Simulation summary

Al$_5$NAs$_2$Bi$_2$ (space group No. 160)
functional: hybrid DFT (HSE06)
volume: 23 Å³ per atom

Ta$_8$Nb$_2$Pd intermetallic (space group No. 12), uniaxial strain ∥ [010]: -1.6%
functional: DFT-PBEsol
volume: 17 Å³ per atom

Ru2Rh4CoCu (space group C222)
functional: MACE-MPA-0 (machine-learned potential)
volume: 14 Å³ per atom

Ru4Co3 (space group I4/mmm)
functional: DFT (r2SCAN)
volume: 13 Å³ per atom

ScNi4Li (space group F-43m)
functional: DFT-PBEsol
volume: 12 Å³ per atom

ordered Mg$_{0.125}$Zn$_{0.875}$O (space group No. 8), biaxially strained by +1.6% in the (100) plane
functional: DFT-PBEsol
volume: 12 Å³ per atom

Ga$_5$Au$_2$SnSb (gallium gold tin antimonide) (space group No. 44)
functional: PET-OMat-S (machine-learned potential)
volume: 23 Å³ per atom

FeCoPt intermetallic (space group No. 194), at 3 GPa
functional: MACE-MPA-0 (machine-learned potential)
volume: 13 Å³ per atom